Calculated properties

r2SCAN + Boltzmann transport with a constant mean free path predicts that CrB-type calcium monosilicide (Cmcm) (r2SCAN-optimized geometry with lattice parameters c < a < b) (remark: not checked against measurements) has a transverse orbital magnetoresistance Δρ/ρ (averaged over three axes, with field times mean free path at 100 T nm) of 0.71 %, a transverse orbital magnetoresistance Δρ/ρ (averaged over three axes, with field times mean free path at 1000 T nm) of 37 %, a longitudinal orbital magnetoresistance Δρ/ρ (averaged over three axes, with field times mean free path at 100 T nm) of 0.26 % and a longitudinal orbital magnetoresistance Δρ/ρ (averaged over three axes, with field times mean free path at 1000 T nm) of 9.0 %.
r2SCAN predicts that an O atom (bonded to 1 In, 1 Ga and 2 Zn; 3.80 Å from the defect) at interstitial H (charge -1; as a hydroxyl; nearest metals Ga at 2.6 Å, Zn at 2.6 Å, Ga at 2.7 Å, Zn at 2.7 Å and In at 3.0 Å) in a-InGaZnO4 cooled at a rate of 270 × 10¹² K/s (remark: not checked against measurements; a learned potential made the glass; it may ionize in a larger cell; metals trap two of the electrons, and in HSE06 such forms are almost never as stable as charge +1; includes a lasting rearrangement of the glass; without the cell's charged background, about 0.2 eV higher per unit of positive charge; with the core hole its sign may differ) has an initial-state O 1s binding-energy shift (relative to its element's mean in the defect-free film) of -0.08 eV and an initial-state O 1s binding-energy shift (relative to the same atom without the defect) of -0.11 eV.
r2SCAN+rVV10 gives a Si atom (in C4H12N2Si; bonded to 2 N, and to 2 Ru of the surface) of reacted SiH2(NMe2)2 (split into C4H13N2Si (on Ru) and H (on Ru)) on bare (0001)-oriented ruthenium surface (adsorption density 0.99 nm⁻²) (remark: other products may be lower) a shortest bond length Si-N of 1.73 Å, a longest bond length Si-N of 1.82 Å, a shortest bond length Si-Ru (to the surface) of 2.33 Å, a longest bond length Si-Ru (to the surface) of 2.37 Å and a height above the adsorbate-free surface's top heavy atom of 1.9 Å.
harmonic transition-state theory on r2SCAN+rVV10//rev-vdW-DF2 predicts that the dissociation of adsorbed MoOCl4 into adsorbed MoOCl3 and Cl on CH3-precovered Mo(110) (7.1 CH3 per nm²) (A = 1.12 nm²) (remark: the same calculation in rev-vdW-DF2 missed its lab check on clean surfaces' barriers; the layer rearranges into a higher form than its reference, and a lower one may exist; the barrier may be too high, as the path starts above the reactants' lowest state; may be too fast, as any rise to the separated fragments isn't counted) has a log10 of the forward rate constant in s⁻¹ (200 °C) of 4.6, a log10 of the forward rate constant in s⁻¹ (300 °C) of 6.0 and a log10 of the forward rate constant in s⁻¹ (400 °C) of 7.0.
HSE06 gives an oxygen dopant on a nitrogen site (O_N) in h-boron nitride (remark: a further charge may be stable; this method missed its lab check) a highest stable charge of 1 e and a lowest stable charge of -1 e.
r2SCAN+rVV10 gives the reaction O-Hf(C5H5)(NMe2)2* + H → O-Hf(C5H5)(NMe2)(NMeCH2)* + H2 (hydrogen abstraction by a radical; following O-H* + HfCp(NMe2)3 → O-Hf(C5H5)(NMe2)2* + HNMe2; the grafted Hf is bonded to one O of the surface) on silanol-terminated SiO2(101) in the α-cristobalite structure, αOH = 4.9 OH/nm² (single silanols only) (surface supercell of 1.63 nm²) a zero-point correction to the activation barrier (from the adsorbed state) of -0.05 eV, a zero-point correction to the transition-state energy (relative to the separated reactants) of -0.05 eV, a zero-point correction to the adsorption energy before reaction of 0.00 eV and a zero-point correction to the reaction energy (from the separated reactants to the separated products) of -0.10 eV.
r2SCAN+rVV10 predicts that an O atom (in C5H6OZr; bonded to H and Zr, and to Zr of the surface) of the adsorbed product of the step (O)2Zr(C5H5)(NMe2)* + H2O → (O)2Zr(C5H5)(OH)* + HNMe2 (earlier: ZrCp(NMe2)3 binds at O-H and loses NMe2 as HNMe2, then the grafted group loses NMe2 as HNMe2 to another O-H) on hydroxylated (-111) face of monoclinic-phase ZrO2 bearing 4.5 bridging OH groups per square nanometer (adsorption density 0.75 nm⁻²) (remark: the product may have lower forms) has a bond length O-H of 0.96 Å, a bond length O-Zr of 2.18 Å, a bond length O-Zr (to the surface) of 2.19 Å and a height above the adsorbate-free surface's top heavy atom of 0.7 Å.
r2SCAN+rVV10 gives an M-phase (P21/c) HfO2 (-101) film with 8 layers of metal ions and vacuum on both sides (with 1 adsorbed HF per face in a 35 Å² surface unit cell) (remark: not checked against measurements) a surface stress along the cell's 5.18 Å edge (positive if tensile) of 0.38 N/m, a surface stress perpendicular to the cell's 5.18 Å edge (positive if tensile) of 2.43 N/m and a magnitude of the shear surface stress along the cell's 5.18 Å edge of 0.01 N/m.
r2SCAN gives an In atom (bonded to 5 O at 2.06 to 2.34 Å) in amorphous In-Ga-Zn oxide (In:Ga:Zn = 2:1:2) (defect-free, quenched sample 4) (remark: such values missed their lab check, which had only other elements; a learned potential made the glass) a quadrupole coupling C_Q of ¹¹⁵In of -190 MHz and a field-gradient asymmetry η of 0.44.
ωB97M-V//ωB97X-D3(BJ) predicts that gaseous TaCl4(PH3) (name: tetrachloro(phosphine)tantalum) (remark: not checked against measurements) has an adiabatic electron affinity of 2.02 eV.
ωB97M-V/SMD//B3LYP-D4 with 12 explicit outer waters gives the monoanion [Cu(C6H4O2)(OH)(H2O)]⁻ in water solution (square planar, doublet, ligand bound by 2 phenolic O; ligand, in any protonation state: catecholate) a total intrinsic atomic orbital charge on the outer waters of -0.33 e.
r2SCAN-D4//PBE0-D3(BJ) predicts that the gas-phase reaction NiCl2(PH3) → NiCl2 + PH3 (remark: this method missed its lab check; a ground state's spin is unsure) has a bond dissociation enthalpy at 298 K of 87.5 kJ/mol.
PBEsol + Landauer transport predicts that interstitial O at the asymmetric 52.2° grain boundary (3 -4 0)/(2 -11 10) (Σ75) in CsCl-type NiAl (site ranked 3 of 141 from the most stable by a learned potential, 0.81 solute atoms per nm²) (remark: the same calculation in r2SCAN missed its lab check on pure metals' clean boundaries; may depend on the cell's size; may not be converged) has a specific resistance added to the clean boundary's of 0.083 fΩ m², a specific resistance of 0.772 fΩ m², a mean electron reflection probability (incident from the (3 -4 0) grain) of 44.2 %, a mean electron reflection probability (incident from the (2 -11 10) grain) of 44.6 % and a Landauer conductance per area of 0.5750 ×10¹⁵ S/m².
RPBE//r2SCAN+rVV10 predicts that the etch step (*N)2(*NH)Sn(NH2) + HF(g) + H2O(g) → (*N)2(*NH)SnF + H2O(g) + NH3(g) (HF replacing NH2, with H2O as the proton's relay; Sn in place of the reacting Si atom) on β-Si3N4(0001) with NH2 and NH coverages of 6.0 and 6.0 nm⁻² (in-plane cell area of 1.50 nm²) (remark: not checked against measurements) has a co-adsorption energy of both molecules before reaction (negative if bound) of -0.79 eV, a reaction energy (from the separated reactants to the separated products) of -0.83 eV, a reaction energy (from the separated reactants to the adsorbed products, before desorption) of -1.13 eV and a desorption energy of both gaseous products of 0.30 eV.
r2SCAN on PBEsol geometries predicts that Zn on W's site at the ⟨100⟩ edge dislocation in W (Im-3m) (Burgers vector ⟨100⟩, line along ⟨011⟩, glide plane (011), one defect per 8.9 Å of line) (remark: this method missed its lab check) has a binding energy to the dislocation (positive if they attract) of 1.78 eV.
r2SCAN+rVV10//rev-vdW-DF2 gives the reaction SiF3CH3(a) → SiF2CH3(a) + F(a) on RhSi(011) in the MnP structure with Si termination (axes b < a < c) (remark: not checked against measurements) a reaction energy (each species adsorbed separately) of -0.82 eV.